low quartz (silicon(IV) oxide), S_O-Fᵢ associate, charge +1, atom: F with 1 S at 1.63 Å, part of the defect by r²SCAN ΔSCF (remark: such values missed their lab check, which had only other elements; less sure, as charge may have moved towards the hole) → core-level F 1s binding-energy shift (relative to F on O's site at charge +1) -2.24 eV, final-state (screening) part of the F 1s shift (relative to F on O's site at charge +1) -1.04 eV